Calculated properties

| Compound | Symmetry | System | Theory | d_min(Mn–Se), q = 0 [Å] | Manganese displacement from the lattice site in the 0 charge state [Å] |
|---|---|---|---|---|---|
| ordered Mg₀.₁₂₅Zn₀.₈₇₅Se | No. 216 | substitutional Mn on the Mg site, ordered phase of the alloy | r²SCAN | 2.52 | 0.01 |